DFT results

## tetragonal Bi2 Ni1 O6 (P4$_2$/mnm), S on the O site (next to 1 Ni), 1 in 24
PBEsol+DMFT results
long-time d-shell moment in the paramagnet (maximum over sites): 1.811 μB
largest instantaneous d-shell magnetic moment: 1.873 μB

## Sr2Rh4ZnSn3 (P-4m2)
PBEsol+DMFT results
long-time d-shell moment in the paramagnet (maximum over sites): 0.042 μB
largest instantaneous d-shell magnetic moment: 1.131 μB

## orthorhombic Co1 P1 S1 (Pca2$_1$)
PBEsol+DMFT results
long-time d-shell moment in the paramagnet (maximum over sites): 0.000 μB
largest instantaneous d-shell magnetic moment: 1.293 μB

## Hf2ZrTiS8 (P3m1), neutral S vacancy (site 6 of 8), 36-atom cell
PBEsol+DMFT results
long-time d-shell moment in the paramagnet (maximum over sites): 0.386 μB
largest instantaneous d-shell magnetic moment: 1.480 μB

## beta-Co, Pb substitutional, 1 in 27
PBEsol+DMFT results
long-time d-shell moment in the paramagnet (maximum over sites): 0.769 μB
largest instantaneous d-shell magnetic moment: 1.629 μB

## SrPdSb, (11-20) film, about 9 Å thick (on the ordered crystal's own axes), with As for the outermost Sb
PBEsol+DMFT results
long-time d-shell moment in the paramagnet (maximum over sites): 0.032 μB
largest instantaneous d-shell magnetic moment: 0.614 μB
quasiparticle mass enhancement: 1.005

## rhombohedral Co3 Ti4 (R$\bar{3}$), neutral missing Ti atom (next to 8 Ti), 28-atom cell
PBEsol+DMFT results
long-time d-shell moment in the paramagnet (maximum over sites): 0.530 μB
largest instantaneous d-shell magnetic moment: 1.742 μB

## Ni6CuAl5 (Immm)
PBEsol+DMFT results
long-time d-shell moment in the paramagnet (maximum over sites): 0.065 μB
largest instantaneous d-shell magnetic moment: 0.939 μB

## tetragonal Ba1 Ca1 Co2 O5 (P4/mmm)
PBEsol+DMFT results
long-time d-shell moment in the paramagnet (maximum over sites): 3.619 μB
largest instantaneous d-shell magnetic moment: 3.663 μB

## galena (PbS), Mn on the Pb site, 1 in 16
PBEsol+DMFT results
long-time d-shell moment in the paramagnet (maximum over sites): 4.821 μB
largest instantaneous d-shell magnetic moment: 4.840 μB

## tetragonal Fe1 In5 Y1 (P4/mmm), neutral Y-on-In antisite (12-fold site), 28-atom cell
PBEsol+DMFT results
long-time d-shell moment in the paramagnet (maximum over sites): 1.630 μB
largest instantaneous d-shell magnetic moment: 2.209 μB

## tetragonal Ir3 Mo1 Zr4 (I4/mmm)
PBEsol+DMFT results
long-time d-shell moment in the paramagnet (maximum over sites): 0.052 μB
largest instantaneous d-shell magnetic moment: 1.659 μB

## orthorhombic Ca1 Mn2 N1 P1 (100) (Cmcm), 3.6 Å film
PBEsol+DMFT results
long-time d-shell moment in the paramagnet (maximum over sites): 3.899 μB
largest instantaneous d-shell magnetic moment: 4.008 μB

## tetragonal N4 V1 Zr4 (101) (I4/m), 7.6 Å film
PBEsol+DMFT results
long-time d-shell moment in the paramagnet (maximum over sites): 0.801 μB
largest instantaneous d-shell magnetic moment: 1.986 μB
quasiparticle mass enhancement: 1.345

## tetragonal Ba2 Fe1 O6 Sr1 (I4/m), N on the O site (site 1 of 2), 1 in 24
PBEsol+DMFT results
long-time d-shell moment in the paramagnet (maximum over sites): 2.753 μB
largest instantaneous d-shell magnetic moment: 3.036 μB

## tetragonal Cr1 F5 Rb2 (P4/mmm), neutral missing F atom (5-fold site), 32-atom cell
PBEsol+DMFT results
long-time d-shell moment in the paramagnet (maximum over sites): 3.889 μB
largest instantaneous d-shell magnetic moment: 3.926 μB